formula  symmetry  case  functional  largest single-site spin moment (m_max) [Bohr magnetons]
MnC18N5H16O4  P-1  +1.5% uniaxial strain along [001]  RS-DDH  3.445
NiPtF6  P312  -  LDA+U  1.817